DFT results

MgPb3S4 (C2/m)
functional: SevenNet-l3i5 (machine-learned potential)
arithmetic mean of the Voigt and Reuss shear moduli: 26.65 GPa
E_VRH: 68.24 GPa
ν (Hill average): 0.280
longitudinal sound speed in the polycrystalline material: 3.679 km/s
speed of sound (shear waves, polycrystal): 2.034 km/s
elastic-constant Debye temperature TD: 230.9 K